Simulation summary

AM05 run on AlN3ScY (Pmmm, orthorhombic) (remark: doubtful: it includes the strain energy of another functional's geometry) finished: energy of mixing ΔE_mix (reference states: YSc2N3 and YAl2N3, both in space group Pmmm) = 17.89 meV atom⁻¹